Within r2SCAN+rVV10, the reaction SbH* → Sb* + H* (decomposition of an adsorbed fragment; the group's H moves to a surface Ge atom that is bonded to its site) bridging neighbouring atoms of two dimers in one row (Ge and Ge) on otherwise clean Si(001)-2×1, with its top layer of Ge (2.36 nm² cell) (remark: a state with two lone dangling bonds may have a lower, spin-polarized form) is found to have a d_H–Ge (newly formed bond, final state) of 1.54 angstrom.